{"formula": "BaIrIn4", "sg": "Pmma", "xc": "HSE06 + spin-orbit coupling", "undoped Seebeck coefficient (b, 300 K) [μV/K]": 2, "undoped Seebeck coefficient (b, 600 K) [μV/K]": 5}
{"formula": "Mg2TiSnO6", "sg": "R3", "xc": "r²SCAN", "rms displacement at 298 K (O, c) [Å]": 0.072, "rms displacement at 298 K (O, perpendicular to c) [Å]": 0.068}
{"formula": "Ir₂MgO₆Pd", "sg": "No. 65", "xc": "r²SCAN", "spin wave stiffness [meV Å²]": 426, "exchange stiffness [pJ/m]": 2.6}
{"formula": "AuGa₄Ir₃Sr₂", "sg": "No. 115", "xc": "r²SCAN", "quadrupole coupling size (Au) [MHz]": 331, "highest NQR line (Au) [MHz]": 166}